formula; system; theory; remark; result
a-In-Zn-O (cation ratio In:Zn = 5:1); "In atom (bonded to 5 O; 3.90 Å from the defect) at an O vacancy (charge +2; the missing O was bonded to 3 In; nearest metals In at 2.2 Å, In at 2.4 Å, In at 2.7 Å, Zn at 2.9 Å and In at 3.4 Å)"; DFT-r2SCAN; "such values missed their lab check, which had only other elements; a learned potential made the glass"; "quadrupole coupling C_Q of ¹¹⁵In 209 MHz; field-gradient asymmetry η 0.17"
a-In-Ga-O (cation ratio In:Ga = 2:1); "In atom (bonded to 6 O; 2.98 Å from the defect) at an O vacancy holding one H (charge +1; as H on metal; the missing O was bonded to 4 In; nearest metals In at 2.0 Å, In at 2.3 Å, In at 2.4 Å, In at 2.5 Å and In at 3.3 Å)"; HSE06 on r2SCAN geometries; "such values missed their lab check, which had only other elements; a learned potential made the glass; includes a lasting rearrangement of the glass"; quadrupole coupling C_Q of ¹¹⁵In 199 MHz
amorphous phase of In-Ga-Zn-O with 3:2:1 cation stoichiometry; "In atom (bonded to 6 O; 2.92 Å from the defect) at interstitial H (charge -1; as H on metal; nearest metals Ga at 1.7 Å, Zn at 1.7 Å, Ga at 2.4 Å, In at 2.9 Å and In at 2.9 Å)"; HSE06 on r2SCAN geometries; "such values missed their lab check, which had only other elements; a learned potential made the glass; usually not the lowest form at this charge"; quadrupole coupling C_Q of ¹¹⁵In 200 MHz
amorphous In-Ga-Zn oxide (In:Ga:Zn = 3:1:1); "In atom (bonded to 5 O and 1 H; to 5 O without the defect; 2.18 Å from the defect) at interstitial H (charge -1; as H on metal; nearest metals In at 1.8 Å, In at 2.2 Å, In at 2.8 Å, Ga at 3.6 Å and In at 3.6 Å)"; DFT-r2SCAN; "such values missed their lab check, which had only other elements; a learned potential made the glass; the structure isn't a minimum in HSE06; usually not the lowest form at this charge; includes a lasting rearrangement of the glass"; "quadrupole coupling C_Q of ¹¹⁵In -262 MHz; field-gradient asymmetry η 0.34"
low-density a-InGaZnO4 (ρ = 4.75 g/cm³); "In atom (with a share of the trapped electrons; neighbours O at 2.12, 2.17 and 2.22 Å; H at 2.22 Å; nearest metal In at 2.92 Å; 1.65 Å from the defect) at an O vacancy holding one H (charge -1; as H on metal; the missing O was bonded to 3 In; nearest metals In at 1.7 Å, In at 1.7 Å, In at 2.2 Å, Zn at 3.1 Å and Zn at 3.3 Å)"; HSE06 on r2SCAN geometries; "such values missed their lab check, which had only other elements; a learned potential made the glass; it may ionize in a larger cell; metals trap two of the electrons, and in HSE06 such forms are almost never as stable as charge +1; the sign means little, as η is near 1"; "quadrupole coupling C_Q of ¹¹⁵In -327 MHz; field-gradient asymmetry η 0.92"
amorphous In-Zn oxide (In:Zn = 2:1); In atom (bonded to 6 O at 2.08 to 2.40 Å), defect-free, quenched sample 3; HSE06 on r2SCAN geometries; "such values missed their lab check, which had only other elements; a learned potential made the glass"; quadrupole coupling C_Q of ¹¹⁵In -144 MHz
amorphous phase of In-Ga-Zn-O with 3:1:2 cation stoichiometry; "In atom (bonded to 5 O and 1 H; to 6 O without the defect; 2.23 Å from the defect) at an O vacancy holding one H (charge -1; as H on metal; the missing O was bonded to 3 In and 1 Ga; nearest metals In at 2.0 Å, Ga at 2.1 Å, In at 2.2 Å, In at 2.2 Å and Zn at 3.3 Å)"; HSE06 on r2SCAN geometries; "such values missed their lab check, which had only other elements; a learned potential made the glass; it may ionize in a larger cell; metals trap two of the electrons, and in HSE06 such forms are almost never as stable as charge +1"; quadrupole coupling C_Q of ¹¹⁵In 212 MHz
amorphous In-Ga-Zn oxide (In:Ga:Zn = 2:3:1); "In atom (bonded to 5 O; 3.34 Å from the defect) at an O vacancy (charge +2; the missing O was bonded to 4 In; nearest metals In at 2.2 Å, In at 2.4 Å, In at 2.6 Å, Ga at 2.7 Å and In at 2.8 Å)"; HSE06 on r2SCAN geometries; "such values missed their lab check, which had only other elements; a learned potential made the glass"; quadrupole coupling C_Q of ¹¹⁵In 213 MHz
a-In-Ga-O (cation ratio In:Ga = 1:1); In atom (bonded to 5 O at 2.11 to 2.18 Å), defect-free, quenched sample 5; DFT-r2SCAN; "such values missed their lab check, which had only other elements; a learned potential made the glass"; "quadrupole coupling C_Q of ¹¹⁵In 205 MHz; field-gradient asymmetry η 0.29"
amorphous-phase In2O3; "In atom (bonded to 5 O; to 6 O without the defect; 2.29 Å from the defect) at an O vacancy holding two H (charge 0; as two H on metals; the missing O was bonded to 3 In; nearest metals In at 2.2 Å, In at 2.3 Å, In at 2.4 Å, In at 3.2 Å and In at 3.2 Å)"; DFT-r2SCAN; "such values missed their lab check, which had only other elements; a learned potential made the glass"; "quadrupole coupling C_Q of ¹¹⁵In 270 MHz; field-gradient asymmetry η 0.38"
a-In-Ga-O (cation ratio In:Ga = 1:2); In atom (bonded to 5 O at 2.04 to 2.25 Å), defect-free, quenched sample 6; DFT-r2SCAN; "such values missed their lab check, which had only other elements; a learned potential made the glass"; "quadrupole coupling C_Q of ¹¹⁵In -228 MHz; field-gradient asymmetry η 0.58"
a-In-Zn-O (cation ratio In:Zn = 1:1); In atom (bonded to 5 O at 2.14 to 2.24 Å), defect-free, quenched sample 7; DFT-r2SCAN; "such values missed their lab check, which had only other elements; a learned potential made the glass"; "quadrupole coupling C_Q of ¹¹⁵In 229 MHz; field-gradient asymmetry η 0.40"
amorphous phase of In-Ga-Zn-O with 4:1:1 cation stoichiometry; In atom (bonded to 5 O at 2.04 to 2.19 Å), defect-free, quenched sample 7; DFT-r2SCAN; "such values missed their lab check, which had only other elements; a learned potential made the glass"; "quadrupole coupling C_Q of ¹¹⁵In 166 MHz; field-gradient asymmetry η 0.70"
a-In-Zn-O (cation ratio In:Zn = 1:3); "In atom (bonded to 6 O; 3.18 Å from the defect) at an O vacancy with one H 3.9 Å away (charge -1; as H on metal; the missing O was bonded to 1 In and 3 Zn; the metals nearest to the vacant site are Zn at 1.5 Å, Zn at 1.7 Å, Zn at 1.8 Å, Zn at 2.6 Å and Zn at 2.9 Å)"; LAK on r2SCAN geometries; "such values missed their lab check, which had only other elements; a learned potential made the glass; metals trap two of the electrons, and in HSE06 such forms are almost never as stable as charge +1"; quadrupole coupling C_Q of ¹¹⁵In -119 MHz
amorphous In-Ga-Zn oxide (In:Ga:Zn = 5:1:6); "In atom (bonded to 5 O; 2.58 Å from the defect) at interstitial H (charge -1; as H on metal; nearest metals Zn at 1.6 Å, In at 2.6 Å, Zn at 2.7 Å, Ga at 3.1 Å and Zn at 3.1 Å)"; HSE06 on r2SCAN geometries; "such values missed their lab check, which had only other elements; a learned potential made the glass; usually not the lowest form at this charge; includes a lasting rearrangement of the glass"; quadrupole coupling C_Q of ¹¹⁵In 149 MHz
amorphous In-Ga-Zn oxide (In:Ga:Zn = 5:1:3); "In atom (with a share of the trapped electrons; neighbours O at 2.07, 2.20, 2.30 and 2.44 Å; nearest metal In at 2.90 Å; 1.64 Å from the defect) at an O vacancy with one H 2.5 Å away (charge -1; as H on metal; the missing O was bonded to 3 In and 1 Zn; the metals nearest to the vacant site are In at 1.6 Å, In at 1.8 Å, Zn at 2.7 Å, In at 2.7 Å and In at 3.3 Å)"; LAK on r2SCAN geometries; "such values missed their lab check, which had only other elements; a learned potential made the glass; metals trap two of the electrons, and in HSE06 such forms are almost never as stable as charge +1"; "quadrupole coupling C_Q of ¹¹⁵In 272 MHz; field-gradient asymmetry η 0.65"